Simulation summary

1. Pt2Ni2GeSi (space group P4mm), neutral Si vacancy, 24-atom cell: HISS density of states within about 0.4 eV of the Fermi energy 0.272 states/eV per atom
2. monteponite (CdO), Lu$_\text{Cd}$ defect, 12.5% Lu doping: AM05 density of states within about 0.4 eV of the Fermi energy 0.075 states/eV per atom
3. A15 Nb3Al (space group Pm-3n): AM05 density of states within about 0.4 eV of the Fermi energy 1.277 states/eV per atom
4. B2 CoGa: optB88-vdW density of states within about 0.4 eV of the Fermi energy 0.626 states/eV per atom
5. trigonal Pt$_{3}$Se$_{5}$Te$_{3}$Zr (space group No. 156), neutral V$_\text{Se}$ defect (site 3 of 5), cell size N$_{atoms}$ = 36: r²SCAN+rVV10 density of states within about 0.4 eV of the Fermi energy 0.333 states/eV per atom
6. hexagonal Rh$_{2}$Y$_{3}$Zn$_{3}$ (space group No. 189): DFT (PBEsol) density of states within about 0.4 eV of the Fermi energy 0.734 states/eV per atom
7. orthorhombic BCMo$_{2}$ (space group No. 63): r²SCAN+rVV10 density of states within about 0.4 eV of the Fermi energy 0.363 states/eV per atom
8. TlTe (space group C2/c): r2SCAN meta-GGA (remark: doubtful) density of states within about 0.4 eV of the Fermi energy 0.304 states/eV per atom
9. hexagonal Se$_{4}$Ti$_{3}$ (space group No. 176), C$_\text{Se}$ defect (6-fold site), substituted fraction x = 1/16: DFT (PBEsol) (remark: doubtful: the average over energy may be far from the value at the Fermi level itself, and can even change the other way) density of states within about 0.4 eV of the Fermi energy 0.592 states/eV per atom
10. La3Cu4Zn7 (space group C2/m): r2SCAN meta-GGA density of states within about 0.4 eV of the Fermi energy 0.519 states/eV per atom
11. Ta2PdAl3 (space group P63/mmc): MS-PBEl density of states within about 0.4 eV of the Fermi energy 0.385 states/eV per atom
12. Ta4CuTe4Se4 (space group F-43m): TM density of states within about 0.4 eV of the Fermi energy 0.688 states/eV per atom